Computed values

RbVO2(IO3)2 [P-1], hole transport by r2SCAN + spin-orbit coupling (remark: The holes are so heavy that they may hop rather than move in bands, which the calculation assumes) -> Seebeck coefficient S at T = 600 K and doping concentration 1e+18 cm⁻³ 766 μV K⁻¹, Seebeck coefficient S at T = 600 K and doping concentration 1e+19 cm⁻³ 568 μV K⁻¹, Seebeck coefficient S at T = 600 K and doping concentration 1e+20 cm⁻³ 369 μV K⁻¹, Seebeck coefficient S at T = 600 K and doping concentration 1e+21 cm⁻³ 169 μV K⁻¹
Ba3CaGe2O6 [P-3m1], conduction electrons by HSE06 + spin-orbit coupling -> Seebeck coefficient S at T = 600 K and doping concentration 1e+18 cm⁻³ -707 μV K⁻¹, Seebeck coefficient S at T = 600 K and doping concentration 1e+19 cm⁻³ -509 μV K⁻¹, Seebeck coefficient S at T = 600 K and doping concentration 1e+20 cm⁻³ -314 μV K⁻¹, Seebeck coefficient S at T = 600 K and doping concentration 1e+21 cm⁻³ -138 μV K⁻¹